DFT results

Calculations on ZrNbCN (space group R3m) with DFT (PBEsol) yield a basal-plane ρλ of 8.161 10⁻¹⁶ Ω m² and a c-axis resistivity–mean free path product of 12.82 10⁻¹⁶ Ω m². Calculations on a 2D slab of Zr3SSe2Te3 with rev-vdW-DF2 (remark: doubtful) yield an electronic density of states near the Fermi level (within about 0.2 eV) of 0.237 states/eV per atom.